Computed values

Ca2PdGe3 (space group P6/mmm) / r2SCAN meta-GGA / magnitude of the Ge quadrupole coupling constant 24.7 MHz / frequency of the uppermost Ge NQR line 3.99 MHz